Rb₂NiCl₆ (Fm-3m, No. 225) by r²SCAN+U+rVV10 -> volume 25.1 A^3/atom
Na₅PS₄F₂ (Amm2, No. 38) by r²SCAN -> volume 19.8 A^3/atom
Y₃Ru₂ (P6₃/m, No. 176) by r²SCAN -> volume 23.7 A^3/atom
Ca₂InO₃F (P4/nmm, No. 129) by r²SCAN -> volume 14.5 A^3/atom
BaBiCuTe₃ (P2₁/m, No. 11) by r²SCAN+rVV10 -> volume 33.2 A^3/atom
C₁₈H₁₄N₄OS (P2₁, No. 4) by r²SCAN+rVV10 -> volume 10.0 A^3/atom
LaCu₄Au₈ (I4/mmm, No. 139) by r²SCAN -> volume 17.0 A^3/atom
SrAg2Zn4 (I4/mmm) by r²SCAN -> volume 18.2 A^3/atom
FeAuSb₄ (P2₁/c, No. 14) by r²SCAN -> volume 23.1 A^3/atom
La₂Cr₂C₃ (C2/m, No. 12) by r²SCAN -> volume 15.2 A^3/atom
NiAu₂Zn₃ (P4/mmm, No. 123) by r²SCAN -> volume 14.3 A^3/atom
Ga₄BiSb₂Te (I-42m, No. 121) by r²SCAN+rVV10 -> volume 30.6 A^3/atom